{"compound": "α-cristobalite SiO2(101) with 4.9 Si-H per nm²", "system": "etch step (*O)3SiH + H2O(g) → (*O)3Si(OH) + H2(g) (H2O replacing H), A_cell = 1.63 nm²", "method": "transition-state theory on HSE06-D3(BJ)//r²SCAN+rVV10 with a CCSD(T) cluster correction", "remark": "r2SCAN+rVV10 missed its lab check on barriers", "log10 of the rate of crossing the barrier in s⁻¹ (from the gas at 1 Torr, per free site, 25 °C)": -24.6, "log10 of the rate of crossing the barrier in s⁻¹ (from the gas at 1 Torr, per free site, 250 °C)": -13.2, "log10 of the rate of crossing the barrier in s⁻¹ (from the gas at 1 Torr, per free site, 600 °C)": -6.9, "log10 of the rate constant of crossing the barrier in s⁻¹ (from the adsorbed state, 25 °C)": -17.6}
{"compound": "otherwise H-saturated Si(001)(2×1)", "system": "reaction SiH2Cl2(g) → SiHCl2* + H* (dissociative adsorption) at neighbouring atoms of two dimers in one row (bare Si and bare Si), in-plane supercell area 2.36 nm²", "method": "transition-state theory on r²SCAN+rVV10", "remark": "this method missed its lab check on barriers; a barrierless path may exist", "log10 of the rate of crossing the barrier in s⁻¹ (from the gas at 1 Torr, per free site, 400 °C)": 3.5, "log10 of the rate of crossing the barrier in s⁻¹ (from the gas at 1 Torr, per free site, 600 °C)": 3.3, "log10 of the rate of crossing the barrier in s⁻¹ (from the gas at 1 Torr, per free site, 800 °C)": 3.1, "log10 of the rate of crossing the barrier in s⁻¹ (from the gas at 1 Torr, per free site, 1000 °C)": 3.1, "log10 of the rate constant of crossing the barrier in s⁻¹ (from the adsorbed state, 400 °C)": 11.9, "log10 of the rate constant of crossing the barrier in s⁻¹ (from the adsorbed state, 600 °C)": 12.0}
{"compound": "bare Ge(001)-2×1 surface", "system": "reaction SiHCl3(g) → SiCl3* + H* (dissociative adsorption) at neighbouring atoms of two dimers in one row (bare Ge and bare Ge), in-plane supercell area 2.56 nm²", "method": "transition-state theory on rev-vdW-DF2//r²SCAN+rVV10", "remark": "r2SCAN+rVV10 missed its lab check on barriers", "log10 of the rate of crossing the barrier in s⁻¹ (from the gas at 1 Torr, per free site, 300 °C)": 0.4, "log10 of the rate of crossing the barrier in s⁻¹ (from the gas at 1 Torr, per free site, 400 °C)": 0.5, "log10 of the rate of crossing the barrier in s⁻¹ (from the gas at 1 Torr, per free site, 500 °C)": 0.6, "log10 of the rate constant of crossing the barrier in s⁻¹ (from the adsorbed state, 300 °C)": 8.5, "log10 of the rate constant of crossing the barrier in s⁻¹ (from the adsorbed state, 400 °C)": 9.0, "log10 of the rate constant of crossing the barrier in s⁻¹ (from the adsorbed state, 500 °C)": 9.4}
{"compound": "otherwise H-covered Si(110)", "system": "reaction AsH3(g) → AsH2* + H* (dissociative adsorption; AsH2 goes to the Si atom and H to the Ge atom) at two bonded surface atoms (bare Si and bare Ge), 1.25 nm² cell", "method": "transition-state theory on r²SCAN+rVV10", "remark": "this method missed its lab check on barriers", "log10 of the rate of crossing the barrier in s⁻¹ (from the gas at 1 Torr, per free site, 400 °C)": 4.0, "log10 of the rate of crossing the barrier in s⁻¹ (from the gas at 1 Torr, per free site, 600 °C)": 3.7, "log10 of the rate of crossing the barrier in s⁻¹ (from the gas at 1 Torr, per free site, 800 °C)": 3.5, "log10 of the rate of crossing the barrier in s⁻¹ (from the gas at 1 Torr, per free site, 1000 °C)": 3.4, "log10 of the rate constant of crossing the barrier in s⁻¹ (from the adsorbed state, 400 °C)": 9.1, "log10 of the rate constant of crossing the barrier in s⁻¹ (from the adsorbed state, 600 °C)": 9.9}